Relaxed structures from a DFT study of interstitial C next to interstitial C in SiC (P63mc)

They can include metastable forms and reference structures, such as a clean host or a free molecule. Learned potentials proposed many of the starting structures, and made any amorphous part.

A periodic cell (C202Si200, charge +2), relaxed in HSE06:
402
Lattice="15.3638 0 0 -7.6819 13.3055 0 0 0 20.1123" pbc="T T T"
C 4.435 2.665 1.845
C 8.015 2.853 1.77
C -1.621 13.153 1.845
C 9.21 0.02 1.892
C 12.288 0.004 1.885
C -1.524 2.674 1.873
C 1.467 2.673 1.869
C 10.857 2.695 1.86
C -3.04 5.341 1.874
C 0.01 5.332 1.88
C 3.08 5.315 1.888
C 6.159 5.305 1.892
C 9.299 5.394 1.86
C -4.592 7.988 1.873
C -1.523 7.987 1.88
C 1.542 7.987 1.885
C 4.609 7.979 1.884
C 7.683 7.979 1.885
C -3.098 10.579 1.869
C 3.069 10.647 1.884
C 6.138 10.64 1.884
C 9.208 10.633 1.886
C -0.002 10.655 1.888
C -4.633 13.292 1.9
C 7.666 13.302 1.886
Si 5.5 1.402 2.523
Si -0.033 1.771 2.515
Si 2.912 1.768 2.526
Si 9.417 1.771 2.502
Si 12.345 1.778 2.509
Si -1.518 4.444 2.51
Si 1.528 4.441 2.515
Si 4.605 4.424 2.526
Si 10.807 4.466 2.509
Si 7.778 4.609 2.502
Si -3.056 7.108 2.51
Si 0.007 7.101 2.512
Si 3.073 7.095 2.514
Si 6.141 7.102 2.516
Si 9.248 7.141 2.509
Si -4.628 9.73 2.515
Si -1.536 9.747 2.515
Si 1.535 9.759 2.514
Si 4.604 9.755 2.514
Si 7.668 9.753 2.515
Si -3.159 12.283 2.526
Si -6.182 12.398 2.523
Si -0.012 12.421 2.526
Si 3.075 12.412 2.516
Si 6.134 12.409 2.515
C 7.115 2.334 2.622
C 6.757 2.127 3.831
C 5.65 1.488 4.401
C -0.035 1.765 4.406
C 2.943 1.751 4.415
C 9.344 1.794 4.393
C 12.326 1.772 4.401
C -1.524 4.439 4.405
C 1.533 4.43 4.408
C 4.618 4.396 4.414
C 7.762 4.535 4.393
C 10.788 4.455 4.405
C -3.064 7.106 4.405
C 0.004 7.099 4.405
C 3.073 7.089 4.406
C 6.141 7.086 4.405
C 9.234 7.128 4.4
C -4.635 9.732 4.406
C 7.664 9.747 4.406
C -1.543 9.757 4.408
C 1.53 9.762 4.406
C 4.599 9.752 4.405
C -3.157 12.318 4.415
C -6.186 12.395 4.41
C -0.03 12.446 4.414
C 3.061 12.42 4.405
C 6.128 12.408 4.406
Si 9.22 0.006 5.036
Si -1.531 2.668 5.037
Si 1.462 2.662 5.048
Si 10.852 2.688 5.043
Si -3.043 5.34 5.034
Si 0.004 5.33 5.033
Si 3.066 5.321 5.034
Si 6.151 5.321 5.036
Si 9.29 5.394 5.043
Si -4.601 7.985 5.037
Si -1.528 7.983 5.033
Si 1.536 7.983 5.031
Si 4.605 7.981 5.031
Si 7.678 7.982 5.031
Si -3.109 10.579 5.048
Si -0.005 10.639 5.034
Si 3.068 10.642 5.031
Si 6.133 10.637 5.031
Si 9.197 10.625 5.035
Si -4.669 13.271 5.041
Si 4.606 13.303 5.031
Si 7.654 13.297 5.035
Si 4.409 2.662 5.097
Si 8.014 2.853 5.085
Si -1.636 13.132 5.098
C 9.216 0.005 6.909
C 12.286 0.001 6.913
C -1.538 2.664 6.92
C 1.518 2.661 6.927
C 4.575 2.654 6.943
C 7.68 2.66 6.879
C 10.769 2.669 6.919
C -3.064 5.327 6.918
C 0.002 5.324 6.917
C 3.071 5.318 6.916
C 6.148 5.318 6.909
C 9.233 5.331 6.919
C -4.608 7.981 6.92
C -1.534 7.984 6.917
C 1.537 7.984 6.914
C 4.608 7.98 6.913
C 7.68 7.979 6.913
C -3.082 10.628 6.927
C -0.004 10.645 6.916
C 3.069 10.645 6.913
C 6.139 10.641 6.914
C 9.209 10.636 6.917
C -4.627 13.295 6.92
C -1.559 13.28 6.943
C 7.67 13.302 6.917
Si 7.677 0.87 7.532
Si 10.758 0.888 7.548
Si 13.822 0.888 7.55
Si 6.128 3.553 7.532
Si 1.535 6.213 7.548
Si 4.605 6.21 7.546
Si 7.684 6.212 7.548
Si 0.002 8.868 7.548
Si 3.072 8.87 7.546
Si 6.143 8.868 7.546
Si 9.216 8.865 7.55
Si 1.535 11.528 7.546
Si 4.606 11.53 7.546
Si 7.674 11.527 7.548
Si 1.519 0.884 7.554
Si 4.583 0.872 7.565
Si -0.009 3.553 7.559
Si 3.045 3.555 7.572
Si 9.246 3.565 7.561
Si 12.304 3.558 7.559
Si -1.529 6.213 7.552
Si 10.769 6.216 7.559
Si -3.073 8.86 7.559
Si -4.621 11.519 7.554
Si -1.545 11.504 7.572
C 1.531 0.886 9.44
C 4.6 0.882 9.443
C 7.675 0.889 9.42
C 10.752 0.888 9.433
C 13.824 0.888 9.437
C 3.064 3.55 9.449
C 6.143 3.542 9.42
C 9.215 3.547 9.435
C -0.004 3.55 9.443
C 12.292 3.551 9.442
C -1.534 6.211 9.439
C 1.537 6.21 9.437
C 4.609 6.207 9.433
C 7.682 6.207 9.433
C 10.757 6.208 9.442
C -3.073 8.866 9.443
C 0.001 8.871 9.437
C 3.073 8.871 9.435
C 6.144 8.869 9.434
C 9.217 8.867 9.437
C -4.613 11.527 9.44
C -1.54 11.523 9.449
C 1.534 11.533 9.433
C 4.607 11.532 9.434
C 7.678 11.53 9.436
Si 9.216 0 10.054
Si -1.537 2.661 10.064
Si 1.529 2.659 10.067
Si 4.604 2.659 10.059
Si 7.676 2.658 10.055
Si 10.758 2.66 10.06
Si -3.069 5.325 10.065
Si 0.001 5.324 10.063
Si 3.071 5.325 10.064
Si 6.144 5.32 10.054
Si 9.218 5.326 10.06
Si -4.61 7.983 10.064
Si -1.534 7.983 10.063
Si 1.538 7.984 10.06
Si 4.609 7.983 10.058
Si 7.68 7.983 10.059
Si -3.078 10.639 10.067
Si 0.001 10.641 10.064
Si 3.072 10.644 10.058
Si 6.143 10.643 10.058
Si 9.213 10.641 10.061
Si -4.618 13.3 10.065
Si -1.541 13.302 10.059
Si 4.608 13.304 10.059
Si 7.677 13.303 10.061
C 3.07 -0.001 11.946
C 6.146 0.001 11.942
C 9.216 0.002 11.938
C 12.289 0 11.941
C 15.362 -0.001 11.944
C -1.536 2.661 11.944
C 1.535 2.66 11.947
C 4.61 2.661 11.942
C 7.681 2.661 11.937
C 10.754 2.662 11.941
C -3.07 5.324 11.945
C 0.002 5.324 11.945
C 3.074 5.324 11.945
C 6.146 5.32 11.938
C 9.218 5.322 11.941
C -4.609 7.984 11.944
C -1.534 7.985 11.945
C 1.538 7.984 11.943
C 4.609 7.983 11.942
C 7.681 7.982 11.941
C -3.074 10.644 11.947
C 0.002 10.645 11.945
C 3.072 10.645 11.942
C 6.144 10.644 11.942
C 9.216 10.643 11.944
Si -0.001 1.772 12.573
Si 3.072 1.774 12.572
Si 6.145 1.774 12.57
Si 9.218 1.774 12.568
Si 12.292 1.773 12.569
Si -1.534 4.436 12.571
Si 1.537 4.436 12.573
Si 4.609 4.436 12.571
Si 7.682 4.435 12.568
Si 10.757 4.437 12.568
Si -3.071 7.099 12.571
Si 0.002 7.098 12.572
Si 3.073 7.098 12.572
Si 6.145 7.095 12.569
Si 9.218 7.098 12.569
Si -4.611 9.758 12.573
Si -1.536 9.758 12.573
Si 1.538 9.757 12.572
Si 4.609 9.757 12.571
Si 7.68 9.757 12.571
Si -6.149 12.417 12.573
Si -3.074 12.419 12.572
Si 0 12.419 12.571
Si 3.072 12.419 12.569
Si 6.144 12.417 12.571
C 0.002 1.773 14.462
C 3.076 1.775 14.463
C 6.148 1.776 14.463
C 9.22 1.776 14.46
C 12.295 1.774 14.457
C -1.532 4.436 14.46
C 1.54 4.436 14.463
C 4.612 4.436 14.463
C 7.684 4.436 14.46
C 10.758 4.437 14.458
C -3.07 7.1 14.46
C 0.003 7.098 14.462
C 3.075 7.098 14.463
C 6.147 7.095 14.462
C 9.22 7.1 14.457
C -4.609 9.76 14.462
C -1.534 9.76 14.463
C 1.539 9.759 14.463
C 4.61 9.758 14.463
C 7.682 9.758 14.463
C -6.146 12.418 14.463
C -3.071 12.421 14.463
C 0.002 12.421 14.463
C 3.072 12.42 14.462
C 6.145 12.418 14.463
Si 0 0 15.082
Si 3.072 0 15.079
Si 6.148 0.001 15.08
Si 9.22 0.002 15.08
Si 12.292 0.001 15.08
Si -1.533 2.662 15.076
Si 1.537 2.661 15.078
Si 4.611 2.663 15.08
Si 7.685 2.663 15.079
Si 10.762 2.662 15.071
Si -3.067 5.326 15.074
Si 0.004 5.325 15.079
Si 3.075 5.325 15.079
Si 6.148 5.323 15.08
Si 9.222 5.328 15.071
Si -4.607 7.987 15.076
Si -1.532 7.986 15.079
Si 1.539 7.985 15.082
Si 4.611 7.984 15.082
Si 7.683 7.984 15.08
Si -6.146 10.645 15.082
Si -3.073 10.646 15.078
Si 0.003 10.645 15.079
Si 3.074 10.646 15.082
Si 6.146 10.645 15.082
C 0 0 16.97
C 3.071 -0.001 16.968
C 6.148 0.002 16.972
C 9.22 0.004 16.972
C 12.293 0.002 16.968
C -1.53 2.662 16.962
C 1.538 2.661 16.965
C 4.612 2.662 16.972
C 7.69 2.666 16.975
C 10.768 2.663 16.956
C -3.064 5.328 16.959
C 0.007 5.326 16.965
C 3.077 5.326 16.967
C 6.15 5.322 16.972
C 9.226 5.333 16.956
C -4.606 7.989 16.962
C -1.53 7.987 16.965
C 1.541 7.986 16.969
C 4.612 7.984 16.971
C 7.684 7.984 16.968
C -6.146 10.645 16.97
C -3.073 10.646 16.965
C 0.005 10.647 16.967
C 3.075 10.647 16.971
C 6.146 10.645 16.97
Si 1.535 0.887 17.593
Si 4.605 0.885 17.585
Si 7.685 0.888 17.59
Si 10.76 0.891 17.589
Si 13.83 0.889 17.592
Si 0.002 3.553 17.586
Si 3.068 3.553 17.584
Si 6.148 3.551 17.59
Si 9.243 3.563 17.564
Si 12.304 3.556 17.58
Si -1.527 6.215 17.588
Si 1.541 6.213 17.593
Si 4.612 6.211 17.595
Si 7.688 6.212 17.589
Si 10.768 6.217 17.58
Si -3.067 8.87 17.586
Si 0.006 8.873 17.593
Si 3.076 8.873 17.595
Si 6.148 8.872 17.595
Si 9.221 8.871 17.592
Si -4.61 11.53 17.593
Si -1.534 11.525 17.584
Si 1.539 11.534 17.595
Si 4.611 11.533 17.595
Si 7.682 11.532 17.596
C 9.265 3.575 19.449
C 1.532 0.887 19.491
C 4.598 0.881 19.485
C 7.679 0.895 19.509
C 10.759 0.897 19.488
C 13.828 0.892 19.488
C 6.151 3.542 19.509
C 0.002 3.557 19.477
C 3.063 3.554 19.476
C 12.314 3.562 19.471
C -1.522 6.218 19.481
C 1.545 6.214 19.489
C 4.617 6.206 19.493
C 7.692 6.208 19.488
C 10.778 6.222 19.471
C -3.064 8.868 19.477
C 0.008 8.876 19.489
C 3.078 8.873 19.49
C 6.149 8.87 19.49
C 9.222 8.869 19.488
C -4.612 11.528 19.491
C -1.537 11.52 19.476
C 1.538 11.54 19.493
C 4.61 11.535 19.49
C 7.681 11.531 19.491
Si 7.741 2.695 20.007
Si 9.227 0.006 20.106
Si 12.295 0.002 20.106
Si -1.526 2.668 20.098
Si 1.521 2.665 20.094
Si 4.582 2.657 20.07
Si 10.794 2.676 20.082
Si -3.052 5.334 20.097
Si 0.009 5.329 20.103
Si 3.076 5.325 20.108
Si 6.154 5.327 20.106
Si 9.251 5.349 20.082
Si -4.598 7.989 20.098
Si -1.527 7.988 20.103
Si 1.542 7.987 20.108
Si 4.613 7.985 20.107
Si 7.686 7.986 20.106
Si -3.077 10.63 20.094
Si 0.004 10.646 20.108
Si 3.076 10.647 20.107
Si 6.144 10.644 20.108
Si 9.213 10.64 20.108
Si -4.624 13.297 20.106
Si -1.554 13.284 20.07
Si 7.675 13.304 20.108

A periodic cell (C202Si200, charge +1, net moment 1 μB), relaxed in HSE06:
402
Lattice="15.3638 0 0 -7.6819 13.3055 0 0 0 20.1123" pbc="T T T"
Si 9.219 0.009 0.002
Si 6.154 5.319 0.002
C 4.403 2.656 1.828
C 8.014 2.854 1.808
C -1.644 13.13 1.828
C 9.205 0.028 1.896
C 12.284 0.004 1.887
C -1.525 2.673 1.873
C 1.458 2.67 1.868
C 10.862 2.693 1.865
C -3.04 5.342 1.875
C 0.01 5.332 1.879
C 3.08 5.313 1.888
C 6.163 5.297 1.896
C 9.299 5.399 1.865
C -4.594 7.988 1.873
C -1.524 7.988 1.879
C 1.541 7.987 1.885
C 4.609 7.977 1.885
C 7.681 7.976 1.887
C -3.105 10.573 1.868
C 3.067 10.648 1.885
C 6.135 10.639 1.884
C 9.202 10.629 1.886
C -0.005 10.656 1.888
C -4.646 13.285 1.897
C 7.66 13.3 1.886
Si 5.524 1.416 2.492
Si -0.037 1.771 2.514
Si 2.91 1.763 2.522
Si 9.396 1.796 2.512
Si 12.341 1.781 2.511
Si -1.519 4.444 2.51
Si 1.529 4.437 2.513
Si 4.608 4.405 2.521
Si 10.805 4.465 2.51
Si 7.789 4.579 2.512
Si -3.057 7.108 2.51
Si 0.007 7.101 2.511
Si 3.073 7.091 2.513
Si 6.142 7.091 2.517
Si 9.249 7.137 2.511
Si -4.63 9.728 2.514
Si 7.665 9.749 2.515
Si -1.539 9.75 2.513
Si 1.532 9.761 2.513
Si 4.601 9.753 2.514
Si -3.164 12.284 2.522
Si -6.187 12.395 2.521
Si -0.027 12.433 2.521
Si 3.066 12.419 2.517
Si 6.129 12.409 2.515
C 7.056 2.3 2.636
C 6.802 2.154 3.923
C 5.621 1.472 4.345
C 2.929 1.749 4.412
C -0.036 1.765 4.406
C 9.372 1.8 4.404
C 12.336 1.774 4.403
C -1.521 4.44 4.406
C 1.534 4.43 4.407
C 4.62 4.39 4.411
C 10.795 4.459 4.407
C 7.781 4.556 4.404
C -3.061 7.108 4.406
C 0.005 7.1 4.405
C 3.074 7.088 4.405
C 6.141 7.085 4.406
C 9.24 7.136 4.403
C -4.636 9.732 4.406
C 7.662 9.746 4.406
C -1.543 9.758 4.407
C 1.529 9.763 4.405
C 4.598 9.751 4.406
C -3.166 12.307 4.412
C -6.191 12.393 4.408
C 3.061 12.421 4.406
C 6.126 12.408 4.406
C -0.034 12.452 4.411
Si 9.219 0.019 5.029
Si 12.287 0 5.029
Si -1.528 2.668 5.037
Si 1.461 2.661 5.045
Si 10.858 2.688 5.044
Si -3.041 5.341 5.033
Si 0.007 5.33 5.031
Si 3.073 5.314 5.028
Si 6.162 5.314 5.029
Si 9.293 5.399 5.044
Si -4.599 7.988 5.037
Si -1.526 7.987 5.031
Si 1.538 7.985 5.028
Si 4.606 7.979 5.028
Si 7.679 7.98 5.029
Si -3.111 10.581 5.045
Si -0.007 10.65 5.028
Si 3.067 10.645 5.028
Si 6.132 10.637 5.03
Si 9.196 10.624 5.032
Si -4.669 13.271 5.033
Si 7.653 13.297 5.032
Si 4.419 2.64 5.076
Si 8.007 2.849 5.086
Si -1.65 13.153 5.076
C 9.217 0.007 6.909
C 12.287 0.002 6.914
C -1.535 2.666 6.922
C 1.519 2.663 6.927
C 4.581 2.654 6.934
C 7.697 2.671 6.901
C 10.776 2.674 6.925
C -3.06 5.33 6.92
C 0.005 5.325 6.917
C 3.074 5.318 6.914
C 6.151 5.318 6.909
C 9.239 5.335 6.925
C -4.604 7.983 6.922
C -1.532 7.986 6.917
C 1.539 7.985 6.913
C 4.609 7.98 6.913
C 7.681 7.979 6.914
C -3.081 10.629 6.927
C -0.003 10.648 6.914
C 3.07 10.646 6.913
C 6.139 10.641 6.914
C 9.21 10.637 6.916
C -4.627 13.296 6.916
C -1.558 13.285 6.934
C 7.671 13.303 6.916
Si 1.522 0.885 7.55
Si 7.677 0.878 7.527
Si 10.758 0.892 7.546
Si 13.823 0.89 7.548
Si 6.135 3.549 7.527
Si 1.539 6.213 7.545
Si 4.609 6.208 7.542
Si 7.688 6.21 7.546
Si 0.004 8.872 7.545
Si 3.074 8.871 7.544
Si 6.144 8.868 7.544
Si 9.218 8.866 7.548
Si -4.619 11.521 7.55
Si 1.535 11.533 7.542
Si 4.606 11.532 7.544
Si 7.675 11.528 7.545
Si 4.587 0.875 7.556
Si -0.005 3.554 7.558
Si 3.052 3.552 7.564
Si 9.247 3.566 7.565
Si 12.306 3.56 7.559
Si -1.527 6.215 7.55
Si 10.772 6.217 7.559
Si -3.07 8.863 7.558
Si -1.543 11.513 7.564
C 1.531 0.886 9.439
C 4.601 0.883 9.44
C 7.676 0.889 9.42
C 10.753 0.89 9.434
C 13.824 0.889 9.437
C 3.066 3.55 9.446
C 6.144 3.543 9.42
C -0.002 3.552 9.444
C 9.221 3.55 9.442
C 12.295 3.553 9.444
C -1.532 6.212 9.439
C 1.539 6.211 9.435
C 4.61 6.207 9.432
C 7.683 6.207 9.434
C 10.76 6.211 9.444
C -3.071 8.868 9.444
C 0.002 8.872 9.435
C 3.074 8.872 9.434
C 6.145 8.869 9.434
C 9.218 8.867 9.437
C -4.613 11.528 9.439
C -1.539 11.526 9.446
C 1.535 11.534 9.432
C 4.608 11.533 9.434
C 7.679 11.53 9.435
Si 6.142 -0.001 10.056
Si 9.216 0.003 10.052
Si 12.289 0 10.057
Si -1.536 2.662 10.063
Si 1.531 2.66 10.064
Si 4.606 2.659 10.056
Si 7.679 2.66 10.053
Si 10.76 2.662 10.062
Si -3.067 5.326 10.065
Si 0.003 5.325 10.061
Si 3.073 5.325 10.061
Si 6.146 5.319 10.052
Si 9.221 5.327 10.062
Si -4.608 7.984 10.063
Si -1.533 7.985 10.061
Si 1.539 7.985 10.057
Si 4.61 7.983 10.056
Si 7.681 7.983 10.057
Si -3.076 10.641 10.064
Si 0.002 10.644 10.061
Si 3.072 10.646 10.056
Si 6.143 10.644 10.057
Si 9.214 10.642 10.059
Si -4.616 13.302 10.062
Si 7.677 13.304 10.059
C 3.07 -0.001 11.945
C 6.146 0.001 11.941
C 9.216 0.002 11.938
C 12.289 0 11.942
C 15.361 -0.001 11.943
C -1.536 2.661 11.945
C 1.536 2.66 11.946
C 4.61 2.661 11.941
C 7.681 2.661 11.938
C 10.755 2.662 11.944
C -3.07 5.325 11.946
C 0.003 5.324 11.944
C 3.074 5.324 11.944
C 6.146 5.32 11.938
C 9.219 5.323 11.944
C -4.609 7.985 11.945
C -1.534 7.985 11.944
C 1.538 7.985 11.941
C 4.61 7.983 11.941
C 7.681 7.983 11.942
C -3.074 10.645 11.946
C 0.001 10.646 11.944
C 3.072 10.646 11.941
C 6.144 10.644 11.942
C 9.216 10.644 11.943
Si 0 1.772 12.572
Si 3.073 1.774 12.571
Si 6.146 1.775 12.57
Si 9.218 1.775 12.569
Si 12.292 1.774 12.57
Si -1.533 4.436 12.571
Si 1.538 4.436 12.571
Si 4.61 4.435 12.57
Si 7.682 4.435 12.569
Si 10.757 4.437 12.57
Si -3.071 7.099 12.571
Si 0.003 7.098 12.571
Si 3.074 7.098 12.571
Si 6.145 7.095 12.57
Si 9.218 7.098 12.57
Si -4.611 9.759 12.572
Si -1.536 9.759 12.571
Si 1.538 9.758 12.571
Si 4.608 9.757 12.571
Si 7.68 9.757 12.571
Si -6.149 12.417 12.571
Si -3.073 12.419 12.571
Si 0 12.42 12.57
Si 3.071 12.42 12.57
Si 6.144 12.418 12.571
C 0.001 1.772 14.46
C 3.075 1.774 14.462
C 6.147 1.776 14.463
C 9.219 1.776 14.462
C 12.293 1.774 14.459
C -1.533 4.436 14.46
C 1.539 4.436 14.461
C 4.611 4.435 14.462
C 7.683 4.436 14.462
C 10.758 4.437 14.459
C -3.071 7.1 14.46
C 0.003 7.098 14.461
C 3.074 7.098 14.461
C 6.146 7.095 14.463
C 9.219 7.099 14.459
C -4.611 9.76 14.46
C -1.535 9.76 14.461
C 1.538 9.758 14.461
C 4.608 9.757 14.463
C 7.68 9.757 14.462
C -6.148 12.418 14.462
C -3.072 12.421 14.462
C 0.001 12.421 14.462
C 3.071 12.42 14.463
C 6.144 12.418 14.462
Si 3.071 -0.001 15.079
Si 6.147 0.001 15.081
Si 9.218 0.003 15.083
Si 12.291 0.001 15.082
Si 15.362 -0.001 15.082
Si -1.534 2.661 15.078
Si 1.536 2.66 15.078
Si 4.61 2.662 15.081
Si 7.684 2.663 15.083
Si 10.759 2.662 15.075
Si -3.068 5.325 15.076
Si 0.003 5.325 15.079
Si 3.075 5.325 15.079
Si 6.147 5.321 15.083
Si 9.221 5.327 15.075
Si -4.608 7.986 15.078
Si -1.533 7.986 15.079
Si 1.538 7.985 15.082
Si 4.61 7.983 15.083
Si 7.682 7.983 15.082
Si -3.074 10.645 15.078
Si 0.003 10.645 15.079
Si 3.073 10.646 15.083
Si 6.144 10.644 15.083
Si 9.216 10.644 15.082
C 6.146 0.001 16.971
C 9.217 0.005 16.974
C 12.29 0.002 16.969
C 15.361 -0.001 16.969
C -1.533 2.661 16.962
C 1.534 2.66 16.962
C 4.609 2.662 16.971
C 7.688 2.665 16.976
C 10.764 2.663 16.959
C -3.065 5.327 16.959
C 0.005 5.326 16.964
C 3.076 5.326 16.964
C 6.149 5.32 16.974
C 9.224 5.331 16.959
C -4.608 7.987 16.962
C -1.531 7.987 16.964
C 1.54 7.986 16.968
C 4.611 7.983 16.971
C 7.682 7.983 16.969
C -3.076 10.644 16.962
C 0.004 10.646 16.964
C 3.073 10.647 16.971
C 6.144 10.644 16.97
C 9.216 10.644 16.969
C -4.614 13.303 16.966
Si 1.532 0.886 17.593
Si 4.602 0.883 17.586
Si 7.681 0.89 17.6
Si 10.757 0.891 17.594
Si 13.827 0.889 17.594
Si 6.147 3.547 17.6
Si 0 3.552 17.586
Si 3.065 3.553 17.582
Si 9.237 3.56 17.576
Si 12.301 3.555 17.584
Si -1.529 6.214 17.589
Si 1.541 6.212 17.594
Si 4.612 6.209 17.598
Si 7.686 6.209 17.594
Si 10.765 6.215 17.584
Si -3.07 8.869 17.586
Si 0.004 8.873 17.594
Si 3.075 8.872 17.597
Si 6.146 8.87 17.597
Si 9.219 8.869 17.594
Si -4.612 11.529 17.593
Si -1.536 11.523 17.582
Si 1.537 11.535 17.598
Si 4.609 11.533 17.597
Si 7.68 11.531 17.597
C 1.527 0.886 19.489
C 4.592 0.878 19.479
C 7.672 0.894 19.513
C 10.755 0.896 19.491
C 13.824 0.891 19.488
C 6.146 3.537 19.513
C -0.002 3.556 19.475
C 3.054 3.555 19.467
C 9.258 3.572 19.458
C 12.31 3.562 19.472
C -1.523 6.217 19.481
C 1.544 6.214 19.488
C 4.616 6.204 19.494
C 7.69 6.205 19.491
C 10.776 6.22 19.472
C -3.067 8.865 19.475
C 0.007 8.875 19.488
C 3.076 8.873 19.49
C 6.147 8.868 19.49
C 9.22 8.866 19.488
C -4.615 11.525 19.489
C -1.54 11.513 19.467
C 1.535 11.54 19.494
C 4.608 11.535 19.49
C 7.678 11.53 19.491
Si 12.29 0.003 20.11
Si -1.53 2.668 20.1
Si 1.518 2.664 20.095
Si 4.57 2.655 20.071
Si 7.736 2.693 20.058
Si 10.789 2.676 20.092
Si -3.055 5.333 20.099
Si 0.007 5.328 20.104
Si 3.074 5.322 20.109
Si 9.248 5.345 20.092
Si -4.6 7.986 20.1
Si -1.528 7.987 20.104
Si 1.541 7.986 20.11
Si 4.611 7.982 20.11
Si 7.684 7.981 20.11
Si -3.08 10.628 20.095
Si 0 10.647 20.109
Si 3.072 10.648 20.11
Si 6.141 10.642 20.11
Si 9.211 10.637 20.11
Si -4.627 13.296 20.108
Si -1.561 13.276 20.071
Si 7.672 13.303 20.11
